With DFT-r2SCAN, we obtain for TiZrGe (space group Pmm2) a phonon-limited resistivity at 300 K of 54.2 μΩ cm.
Calculations on beta-tin (uniaxially strained by -3.6% along [100], zero transverse strain) with DFT-PBEsol yield a phonon-limited resistivity at 300 K of 8.7 μΩ cm. Measurements on unstrained Sn (white, I41/amd) find a resistivity of 11 μΩ cm (298 K).
With DFT-PBEsol, we obtain for Sr$_2$AgZn (space group Amm2, No. 38) a phonon-limited resistivity at 300 K of 19.0 μΩ cm.
With DFT-PBEsol, we obtain for ordered LaPtSb$_{0.5}$P$_{0.5}$ (space group P3m1, No. 156) (remark: doubtful) a phonon-limited resistivity at 300 K of 84.9 μΩ cm.
Calculations on TiTaN2 (space group Pmmn) with DFT-PBEsol yield a phonon-limited resistivity at 300 K of 22.5 μΩ cm.
Calculations on ScAgZn$_2$ (space group Fm$\bar{3}$m, No. 225) with DFT-PBEsol yield a phonon-limited resistivity at 300 K of 21.0 μΩ cm.
Calculations on ZrV$_2$N$_3$ (space group R32, No. 155) with DFT-r2SCAN yield a phonon-limited resistivity at 300 K of 120.2 μΩ cm.
With DFT-r2SCAN, we obtain for LaNiCuSi$_2$ (space group I$\bar{4}$m2, No. 119) (at the lattice parameters of ZrNiCuSi$_2$) a phonon-limited resistivity at 300 K of 22.3 μΩ cm.